Computed values

CdSb2 in Pna21, orthorhombic; PET-OMAD-S (machine-learned potential); volume 35.1 Å³ per atom
Al2CuCo in P4/mmm, tetragonal; LDA; volume 11.7 Å³ per atom
SnGe in Pmm2, orthorhombic; GGA-PBEsol; volume 28.6 Å³ per atom
Sn2Cd2S3Se in Cm, monoclinic; HSE; volume 25.3 Å³ per atom